With r2SCAN, we obtain for a neutral V-on-Sr antisite in SrNi2V2O8 in R-3 (52-atom cell) an avg. 1NN radial relaxation around the defect (+ outward, − inward) of 0.007 Å and a maximum host-atom displacement of 0.454 Å.
With mTASK, we obtain for ScNi2P2 in I4/mmm an average DOS within approximately ±0.2 eV of the Fermi level of 0.247 states/eV per atom.
Calculations on a neutral Hf vacancy defect in trigonal HfTiSnS₆ in P3m1, trigonal (36-atom cell) with optB88-vdW (remark: doubtful: the moment doesn't fit the electron count, so bands are partly filled on this k-mesh) yield a total spin magnetic moment of the cell of 0.669 μB and a max. atomic spin moment ms of 0.109 μB.
Calculations on a neutral Sn vacancy (next to 6 S) in a sheet of Sn2PtS5Se (27-atom cell, from the pure elements) with r2SCAN+SOC (remark: doubtful: it includes the strain energy of another functional's geometry) yield an energy of formation of 5.12 eV.